DFT results

According to CCSD(T) with measured sublimation enthalpies, the reaction Rh(hfac)(CO)2(g) + 11/2 H2(g) → Rh(s) + CF3CHO(g) + 3 CO(g) + 2 CH4(g) + 3 HF(g) (hfac: hexafluoroacetylacetonate) has a ΔH_298K for the reaction of -2.24 eV.

At the ωB97M(2) with measured sublimation enthalpies and rev-vdW-DF2's formation energy of the solid level, the reaction Ni(tmeda)Cl2(g) + 5/2 SiH4(g) → NiSi2(s) + tmeda(g) + 1/2 SiCl4(g) + 5 H2(g) (tmeda: tetramethylethylenediamine) (remark: the same calculation in ωB97M-V missed its lab check) shows a ΔH_298K for the reaction of -1.53 eV.